{"compound": "hydroxylated α-cristobalite SiO2(101) with 4.9 single silanols per nm²", "system": "reaction O-HfCl3* + HCOOH → O-HfCl2(O2CH)* + HCl (co-reactant's ligand exchange; following O-H* + HfCl4 → O-HfCl3* + HCl; the grafted Hf is bonded to one O and one OH of the surface), 1.63 nm² cell", "method": "r2SCAN+rVV10", "length of the new Hf-O bond in the product [Å]": 1.98}
{"compound": "bare monoclinic ZrO2(-111)", "system": "reaction HfCl4 → HfCl3* + Cl* (dissociative adsorption), 1.33 nm² cell", "method": "r2SCAN+rVV10", "length of the new Hf-O bond in the product [Å]": 1.95, "length of the new Cl-Zr bond in the product [Å]": 2.44}